DFT results

r²SCAN predicts that the recoil ejection of HfBr from the surface of hydroxylated m-HfO₂(-111) (terminal OH: 2.3 nm⁻², bridging OH: 2.3 nm⁻²) with 3.1 nm⁻² Br replacing OH (collective outward-normal kick to HfBr including bridging ligands, 5 Hf-O, 1 Hf-Br and 1 Br-Hf surface bonds, Hf 2.05 Å below the highest atom, 1.31 nm² cell, 0 K) has a mean Bader charge of the Br bonded to it (before the kick) of -0.69 e, a mean Bader charge of the Hf bonded to it (before the kick) of 2.58 e and a mean Bader charge of the O bonded to it (before the kick) of -1.30 e.